Calculated properties

[PBEsol] MnCoSb6 (space group C2/m, monoclinic), neutral cobalt on the manganese site, 32-atom cell: mean outward shift of the defect site's first shell of neighbours = -0.046 Å, largest shift of a host atom = 0.054 Å
[SevenNet-0+D3(BJ) (machine-learned potential)] BiSbSe2Te (space group C2/m, monoclinic): lowest optical phonon at the zone centre (negative if imaginary) = 30.00 cm⁻¹
[PET-OMat-S (machine-learned potential)] gupeiite (triiron silicide), (110) face, 5.9 Å film: surface energy = 2.17 J/m2
[PBE] ordered Mg0.25Zn0.75S0.75Te0.25 (space group Amm2, orthorhombic): density = 3.983 g/cm³, mean distance to the nearest neighbour = 2.405 Å, lattice constant a = 4.030 Å, lattice constant b = 8.073 Å, lattice constant c = 11.38 Å, mean distance from Zn to its 4 nearest neighbours = 2.457 Å